Computed values

| Formula | Space group | Case | Method | Remark | Result |
|---|---|---|---|---|---|
| ordered Ge₀.₅Si₀.₅S₂ | I-4, tetragonal | - | DFT (r2SCAN) | - | harmonic average of the effective mass of holes over crystal directions 1.214 m₀ |
| AgAcOTe | P4/nmm, tetragonal | - | hybrid DFT (HSE06) | - | theoretical minimum direct band gap 2.150 eV |
| ordered InBr₀.₅Cl₀.₅ | Pm, monoclinic | - | SevenNet-l3i5 (machine-learned potential) | - | atomic volume 32.8 A^3/atom |
| ordered Mg₀.₂₅Zn₀.₂₅Cd₀.₅Te | Cm, monoclinic | - | evGW0@PBEsol | - | theoretical energy gap 1.91 eV |
| LaBaTe₂ | R-3m, rhombohedral | +2% (0001) biaxial strain | DFT (r2SCAN) | without LO-TO splitting | ω_max(Γ) 128 cm^-1 |
| Ti₂AuAs₃ | P-4m2, tetragonal | - | DFT-LDA | - | atomic volume 16.6 A^3/atom |
| IrCoGe₂ | Pmn2₁, orthorhombic | [010] axis strained uniaxially by -2% | DFT (PBEsol) | - | density of states within about 0.2 eV of the Fermi energy 0.786 states/eV per atom; strain energy Es 2.776 meV atom⁻¹; uniaxial stress (+ tensile, − compressive) -3.057 GPa |
| NbMg₄SO₄ | I4/m, tetragonal | - | PBEsol+DMFT | - | largest lasting magnetic moment of any d shell in the paramagnetic regime 1.670 μ_B; largest instantaneous d-shell moment m_inst 2.143 μ_B |
| GaCaH₅ | P2₁, monoclinic | (001) in-plane biaxial strain of +3%, no out-of-plane cell relaxation | SevenNet-l3i5 (machine-learned potential) | doubtful: it relaxed to a cell whose proportions differ from the given one's by over 8%; without LO-TO splitting | ω_max(Γ) 1961 cm^-1 |
| AlRhMo | I4mm, tetragonal | - | DFT-LDA | - | ab-plane ρ × λ 12.08 10⁻¹⁶ Ω m²; ρ0 × λ (∥ c) 27.89 10⁻¹⁶ Ω m² |
| CuIrLa | P-6m2, hexagonal | - | PET-OMat-S (machine-learned potential) | - | GH 18.66 GPa; VRH Young's modulus 52.46 GPa; C11 144.2 GPa; C12 124.2 GPa; C13 58.35 GPa; C33 107.4 GPa |
| Ni₃Fe | I4/mmm, tetragonal | lattice fixed to that of FePd₃ | DFT (PBEsol) | without LO-TO splitting | ω_max(Γ) 132 cm^-1 |